First-principles data

* adsorbate-free Co(0001), surface Co atom (bonded to 9 Co, and to C of the adsorbate; 0.1 Å above the adsorbate-free surface's top heavy atom; one of 3 alike) beside intact adsorbed CO, coverage 1.19 per nm²: RPBE ΔSCF on r2SCAN+rVV10 geometries (remark: its calibration, in a metal, may not carry over; about the mean of a spin-split line) core-level Co 2p3/2 binding energy (from the Fermi level, calibrated to one measured line) 778.18 eV